Crystal	Symmetry	Case	Functional	Result
ordered MoSe0.5S1.5	P2_1/m	-	r²SCAN+rVV10	compression modulus 55 GPa
Na2ZnSiO4	Pc	-	r²SCAN+rVV10	magnetic moment 0.00 μB/atom
TmRu2Ge2	I4/mmm	neutral Ru vacancy (VRu), Ru-rich limit	r2SCAN	energy of formation 1.42 eV
BiAuTe	C2/m	-	r²SCAN+rVV10	compression modulus 32 GPa